Calculated properties

I-42d CuAlSe2(110) on I-42d ZnSiAs2(110) by r2SCAN+rVV10 (remark: not checked against measurements) → valence offset (film less substrate) -0.18 eV, conduction offset (film less substrate) 0.01 eV
cubic AlAs(100)/cubic GaAs(100) interface, lattice match 2 by hybrid DFT (HSE06) → valence offset (film less substrate) -0.54 eV; vs measured: the interface of GaAs with AlAs: valence band offset 0.55 eV (in size, film, (100) face, epitaxial heterostructure, from AlxGa1-xAs/GaAs studies)
monoclinic Al2O3(100)/cubic SrTiO3(100) interface by r2SCAN+rVV10 with HSE06 band edges → valence offset (film less substrate) -0.26 eV, conduction offset (film less substrate) 3.04 eV
cubic ZnS(111)A/β-BaO2H2(001) interface by r2SCAN+rVV10 with HSE06 band edges → valence offset (film less substrate) 1.93 eV, conduction offset (film less substrate) -1.15 eV
tetragonal MgSiAs2(101)/orthorhombic Sr2In2O5(100) interface by r2SCAN+rVV10 with HSE06 band edges → valence offset (film less substrate) 0.31 eV, conduction offset (film less substrate) -0.23 eV
triclinic HfZrO4(101) [baddeleyite (-101)]/monoclinic As2Se3(010) interface by r2SCAN+rVV10 with HSE06 band edges → valence offset (film less substrate) -2.36 eV, conduction offset (film less substrate) 1.04 eV
P-4m2 InGaSb2(112) [zincblende (110)] on Fm-3m ZrO2(110) by r2SCAN+rVV10 with HSE06 band edges → valence offset (film less substrate) 3.44 eV, conduction offset (film less substrate) -1.44 eV
rhombohedral GeSb2Te4(0001)/trigonal HfSe2(0001) interface by r2SCAN+rVV10 with HSE06 band edges → valence offset (film less substrate) 0.96 eV
P42/nmc HfO2(001) on P21 HfZrO4(001) [ferroelectric hafnia (100)] by r2SCAN+rVV10 with HSE06 band edges → valence offset (film less substrate) -0.28 eV, conduction offset (film less substrate) 0.31 eV
monoclinic Bi2Se3O10(11-1)/TiO2(100) (P42/mnm) interface by r2SCAN+rVV10 with HSE06 band edges → valence offset (film less substrate) 0.30 eV
tetragonal CuGaS2(103)/tetragonal CuInS2(103) interface by r2SCAN+rVV10 with dielectric-dependent hybrid r2SCAN band edges (remark: not checked against measurements) → valence offset (film less substrate) -0.12 eV, conduction offset (film less substrate) 1.01 eV
hexagonal MoS2(0001)/cubic CeO2(111) interface by r2SCAN+rVV10 with HSE06 band edges → valence offset (film less substrate) 1.33 eV, conduction offset (film less substrate) -0.70 eV